compound, symmetry, case, method, remark, result, measured
strontium hafnate, P4/mbm, "ε_biax = -4.5% in the (110) plane, all other strains zero", PBE, -, theoretical band gap 3.69 eV, "unstrained SrHfO3 (cubic perovskite, Pm-3m): band gap = 6.1 eV"
Ta2O5, Cmmm, -, HSE06@PBE, -, theoretical band gap 3.94 eV, Ta2O5 (phase not stated): band gap = 4.0 eV
Mg2CdSnS4, Pmm2, -, vdW-DF, -, theoretical smallest direct gap 0.592 eV, -
lanthanum yttrium oxide, P3m1, "ε_biax = +4.5% in the (10-10) plane, all other strains zero", PBE, -, "energy relative to the unstrained cell 41.32 meV/atom; mean in-plane stress, positive in tension 8.846 GPa", -
LiInCl4, -, sheet, PBE, -, theoretical band gap 3.48 eV, -
AgNiCo2, P3m1, uniaxially strained by -1% along [0001], PET-OMat-S (machine-learned potential), -, volume 12.6 Å³/atom, -
ordered Mo0.75W0.25Si2, Immm, -, PBEsol, -, density of states within about 0.4 eV of the Fermi level 0.126 states/eV per atom, -
ZrSSe, -, "nanosheet, fixed SnSSe cell", vdW-DF2, -, electron affinity 5.38 eV, -
ordered GaSb0.25As0.75, P-43m, fixed In4SbAs3 cell, PBE, -, mean distance to the nearest neighbour 2.710 Å; mean distance from the Ga site to its 4 nearest neighbours 2.722 Å, -
InBr, Cmcm, "+2% uniaxial strain along [100], other dimensions held", rev-vdW-DF2, without LO-TO splitting, top optical phonon 95 cm-1, -
orthorhombic tridymite (SiO2), C2221, -0.8% uniaxial strain along [100], non-SCC DFTB (tight binding), -, "energy relative to the unstrained cell 0.127 meV/atom; uniaxial stress, positive in tension -0.365 GPa", -
half-Heusler SnAuLu, -, -, PBEsol, without LO-TO splitting, top optical phonon 153 cm-1, -